{"compound": "ordered Mg₀.₅Zn₀.₅S₀.₅Se₀.₅", "space_group": "P3m1", "method": "MACE-MPA-0 (machine-learned potential)", "remark": "without LO-TO splitting", "maximum zone-center phonon frequency (no LO-TO splitting) [cm^-1]": 313}
{"compound": "R8 Si", "space_group": "R-3", "system": "-0.5% uniaxial strain along [0001]", "lab value": "unstrained Si (diamond, Fd-3m): highest zone-centre phonon 520.2 cm⁻¹ (single crystal, 298 K, Raman scattering)", "method": "PET-OMAD-S (machine-learned potential)", "remark": "without LO-TO splitting", "maximum zone-center phonon frequency (no LO-TO splitting) [cm^-1]": 484}
{"compound": "Al4P2AsSb", "space_group": "Pmm2", "method": "r²SCAN", "remark": "without LO-TO splitting", "maximum zone-center phonon frequency (no LO-TO splitting) [cm^-1]": 404}
{"compound": "ordered Al₀.₅In₀.₅N", "space_group": "Cmmm", "method": "GGA-PBEsol", "remark": "without LO-TO splitting", "maximum zone-center phonon frequency (no LO-TO splitting) [cm^-1]": 701}
{"compound": "zinc-blende AlP", "space_group": "F-43m", "system": "+2.4% biaxial strain in the (110) plane, other dimensions held", "lab value": "unstrained AlP (zincblende, F-43m): zone-centre TO phonon 54.62 meV (300 K)", "method": "PET-MAD-S 1.6 (machine-learned potential)", "remark": "without LO-TO splitting", "maximum zone-center phonon frequency (no LO-TO splitting) [cm^-1]": 414}
{"compound": "PbSbCl", "space_group": "P3m1", "method": "GGA-PBEsol", "remark": "without LO-TO splitting", "maximum zone-center phonon frequency (no LO-TO splitting) [cm^-1]": 144}
{"compound": "ordered In₀.₅Ga₀.₅Se₀.₅Te₀.₅", "space_group": "P-6m2", "method": "LDA", "remark": "without LO-TO splitting", "maximum zone-center phonon frequency (no LO-TO splitting) [cm^-1]": 296}
{"compound": "ordered Cd₀.₅Zn₀.₅Te", "space_group": "P3m1", "system": "+1.5% (0001) biaxial strain", "method": "LDA", "remark": "without LO-TO splitting", "maximum zone-center phonon frequency (no LO-TO splitting) [cm^-1]": 181}
{"compound": "AlB2-type HfB₂", "space_group": "P6/mmm", "system": "at p = 16 GPa", "method": "GGA-PBEsol", "remark": "without LO-TO splitting", "maximum zone-center phonon frequency (no LO-TO splitting) [cm^-1]": 883}
{"compound": "Sr2PdO3", "space_group": "Immm", "method": "PET-OMat-S (machine-learned potential)", "remark": "without LO-TO splitting", "maximum zone-center phonon frequency (no LO-TO splitting) [cm^-1]": 593}
{"compound": "ordered KTa₀.₅Nb₀.₅O₃", "space_group": "P4/mmm", "method": "GGA-PBEsol", "remark": "without LO-TO splitting", "maximum zone-center phonon frequency (no LO-TO splitting) [cm^-1]": 819}
{"compound": "BaB₆", "space_group": "Pm-3m", "method": "GGA-PBE", "remark": "without LO-TO splitting", "maximum zone-center phonon frequency (no LO-TO splitting) [cm^-1]": 1095}